When a LaRh₄In₆(100) slab [I4̄2m, tetragonal] (10.3 Å thick film) is calculated with DFT-PBEsol, the work function is 4.15 eV.

We ran DFT (r2SCAN) on Ca replacing Mg (Ca(Mg)) in MgTa₃B₈ [P6/mmm, hexagonal] (substituted fraction x = 1/4) and found that its density of states within about 0.4 eV of the Fermi level is 0.224 states/eV per atom.